DFT results

At the DD-PBE0 level, oxygen interstitial defect in amorphous In-Ga-Zn oxide of metal composition In:Ga:Zn = 2:1:1 (site whose q = 0 relaxed structure is a peroxide, cation distances 2.01 Å (Ga) and 2.18 Å (In) for one O, 2.20, 2.21 and 2.60 Å (all In) for the other) (remark: a learned potential made the glass; not checked against measurements, and a related check on crystals missed; a single hole may be bound too weakly; one site in one model; includes a lasting rearrangement of the glass) shows a (1-/2-) CTL below the CBM of 1.66 eV and a (1-/2-) CTL above the VBM of 1.65 eV. At the r2SCAN level, interstitial H in amorphous In2O3 (in cells of 150 atoms) (mean over samples) (remark: a learned potential made the glass; not checked against measurements; the RPA puts such levels lower in energy; some of its traps are shallow in r2SCAN, and may ionise in a larger cell) shows an EC − ε(+1/-1) with each charge state at its lowest-energy site of -1.33 eV. According to DD-PBE0, O interstitial in low-density amorphous InGaZnO₄ (5.24 g/cm³) (at a site where it rests at charge 0 as a peroxide ion, with O bonded to Zn at 1.96 Å, Zn at 2.10 Å, In at 2.23 Å, and O bonded to Zn at 2.01 Å, In at 2.32 Å) (remark: a learned potential made the glass; not checked against measurements, and a related check on crystals missed; a single hole may be bound too weakly; one site in one model; a lower form exists) has a (1-/2-) CTL below the CBM of 1.93 eV and a (1-/2-) CTL above the VBM of 1.97 eV. According to HSE06, a tantalum interstitial in 3R-MoS₂ (remark: a lower state may be missing; spin-orbit coupling matters here, and is left out; a less sure level; may be too deep; less sure for a partly filled d or f shell; this method missed its lab check) has a (1+/0) CTL below the CBM of 0.13 eV. According to HSE06, oxygen vacancy in 3:2:1 amorphous In-Ga-Zn oxide (In:Ga:Zn cation ratio) (2 In, 1 Ga and 1 Zn in the first coordination shell of the O site, averaged over 4 sites) (remark: a learned potential made the glass; not checked against measurements; the RPA puts such levels lower in energy; some of its traps are shallow in r2SCAN, and may ionise in a larger cell; at some sites another trap is over 1 eV lower) has a (2+/0) CTL below the CBM of -0.37 eV. According to HSE06 (relaxed in HSE06), interstitial molecular O₂ in amorphous indium zinc oxide (In:Zn = 1:1) (at a site beside a void where it rests at charge 0 as a triplet O2 molecule, with O bonded to no metal, and O bonded to In at 2.41 Å, In at 2.62 Å) (remark: a learned potential made the glass; not checked against measurements, and a related check on crystals missed; one site in one model) has a (0/2-) CTL below the CBM of 0.44 eV. According to HISS, interstitial H in amorphous In-Ga-Mg oxide (In:Ga:Mg = 1:1:1) (154-atom sample no. 2) (remark: a learned potential made the glass; not checked against measurements) has a position of the (+1/-1) defect level below the bottom of the conduction band (energetically most favourable site for each charge, hydride centres only at -1) of -0.16 eV and an EC − ε(+1/-1) with each charge state at its lowest-energy site of 0.11 eV. At the HSE06 (relaxed in HSE06) level, oxygen interstitial defect in amorphous In-Ga-Zn oxide of metal composition In:Ga:Zn = 3:1:1 (site whose q = 0 relaxed structure is a peroxide, cation distances 1.99 Å (Zn) and 2.18 Å (In) for one O, 2.15, 2.24 and 2.64 Å (all In) for the other) (remark: a learned potential made the glass; not checked against measurements, and a related check on crystals missed; one site in one model) shows a (0/1-) CTL below the CBM of -0.01 eV and a (0/1-) CTL above the VBM of 2.25 eV. At the HSE06 (relaxed in HSE06) level, the N_O defect in a-Ga-Zn-O (Ga/Zn = 1/1) (in place of an O atom that had two Ga neighbors at 1.85 and 1.89 Å and one Zn neighbor at 1.97 Å) (remark: a learned potential made the glass; not checked against measurements, and a related check on crystals missed; one site in one model) shows a (1+/0) CTL below the CBM of 1.72 eV and a (1+/0) CTL above the VBM of 1.14 eV. At the r2SCAN level, H interstitial in amorphous In-Ge-O (In:Ge = 5:1) (155-atom cell, configuration 4) (remark: a learned potential made the glass; not checked against measurements; the RPA puts such levels lower in energy; the trap may ionise in a larger cell) shows an EC − ε(+1/-1) with each charge state at its lowest-energy site of -0.82 eV. According to r2SCAN+rVV10+SOC, h-BN (monolayer, free-standing), defect: Fe_N (remark: the conduction band edge is a weakly bound state; such values missed their lab check) has a (2+/1+) CTL below the CBM of 7.09 eV, a (1+/0) CTL below the CBM of 4.04 eV and a (0/1-) CTL below the CBM of 1.16 eV.